At the PET-OMat-S (machine-learned potential) level, Pt5Sn [P-62m, No. 189] shows a Hill shear modulus of 31.72 GPa, a modulus of elasticity (Hill average) of 90.40 GPa, a c11 of 246.8 GPa, a c12 of 200.2 GPa, a c13 of 158.8 GPa and a c33 of 276.1 GPa.

According to PBEsol, TiNi2Si [Fm-3m, No. 225] has an E_f of -0.69 eV/atom.

At the r2SCAN+D3(BJ) level, Sn2TaSe4Te2 [C2/m, No. 12] (remark: without LO-TO splitting) shows a maximum zone-center phonon frequency (no LO-TO splitting) of 218 cm^-1.

At the PBEsol level, ordered Si0.5Ge0.5 [P3m1, No. 156] shows a calculated band gap of 0.35 eV. When Si0.5Ge0.5 (alloy, amorphous) is measured, the optical gap is 1.45 eV (film, hydrogenated a-Si,Ge:H, about 50 at.% Ge, glow discharge, Tauc plot).